Calculated properties

Q: What does r²SCAN give for an O atom (bonded to 3 In; 3.32 Å from the defect) at an O vacancy (charge 0; the missing O was bonded to 4 In; nearest metals In at 2.0 Å, In at 2.1 Å, In at 2.5 Å, In at 2.5 Å and Ga at 3.5 Å) in amorphous InGaZnO4 of low density (5.53 g/cm³) (remark: such values missed their lab check; a learned potential made the glass)?
A: The quadrupole coupling C_Q of ¹⁷O is 5.16 MHz and the field-gradient asymmetry η is 0.40.

Q: What does r²SCAN give for an O atom (bonded to 2 In and 1 Zn; to 3 In and 1 Zn without the defect; 2.42 Å from the defect) at an O vacancy (charge 0; the missing O was bonded to 4 In; nearest metals In at 1.9 Å, In at 2.2 Å, In at 2.6 Å, In at 2.7 Å and Zn at 3.2 Å) in a-In–Ga–Zn–O with cation ratio In:Ga:Zn = 2:1:1 (remark: such values missed their lab check; a learned potential made the glass)?
A: The quadrupole coupling C_Q of ¹⁷O is 3.75 MHz and the field-gradient asymmetry η is 0.49.

Task: estimate the r²SCAN result for an O atom (bonded to 3 In and 1 Zn at 2.06 to 2.20 Å) in a-In–Ga–Zn–O with cation ratio In:Ga:Zn = 4:2:3 (defect-free, quenched sample 1) (remark: such values missed their lab check; a learned potential made the glass).
Answer: quadrupole coupling C_Q of ¹⁷O 1.92 MHz and field-gradient asymmetry η 0.41

Task: estimate the LAK on r²SCAN geometries result for an O atom (bonded to 4 In; 2.89 Å from the defect) at an O vacancy holding two H (charge +2; as one H on metal and a hydroxyl; the missing O was bonded to 2 In, 1 Ga and 1 Zn; nearest metals In at 2.0 Å, In at 2.2 Å, Ga at 2.2 Å, Zn at 2.9 Å and Ga at 3.4 Å) in amorphous In-Ga-Zn oxide (In:Ga:Zn = 3:1:2) (remark: such values missed their lab check; a learned potential made the glass).
Answer: quadrupole coupling C_Q of ¹⁷O 1.77 MHz